crystal & space group & theory & result \\
\hline
Si$_{7}$C & P$\bar{4}$3m & PBEsol & bulk modulus B$_{0}$ 110 GPa \\
TiVMn2B2 & Fmm2 & PBEsol & D$_{calc}$ 6.571 g/cm^3; mean nearest-neighbor separation 2.191 angstrom; average nearest-neighbor distance around V (CN = 15) 2.556 angstrom; average nearest-neighbor distance around Ti (CN = 15) 2.560 angstrom \\